Simulation summary

With r2SCAN+rVV10, we obtain for the (10-14) surface of MgHfN2 (R-3m) a surface formation energy of 1.58 J m-2.

Calculations on ZrMgSb (201) (Pnma, orthorhombic) with r²SCAN yield a surface formation energy of 0.83 J m-2.

Calculations on the (110) surface of In5AsP4 (I-4) with r2SCAN+rVV10 yield a surface formation energy of 1.00 J m-2.

With PBEsol, we obtain for K₃Cs₂O (103) (Immm, orthorhombic) (remark: perhaps lowered by a distortion) a surface formation energy of 0.07 J m-2.